First-principles data

We ran r2SCAN+rVV10 on K2Tl3InCl6 (C2/m) and found that its heat of formation is -1.50 eV/atom.